Compound; Symmetry; System; Theory; Computed lowest direct bandgap [eV]
ordered BeHg0.5Zn0.5S2 (010); Cm; 7.3 Å film; DFT-HSE06; 3.337